Computed values

bismuth selenide chloride (P2_1/m) was studied in HSE06+D3, where its ⟨d_NN⟩ (Cl site, 3-fold coordination) equals 2.946 Å.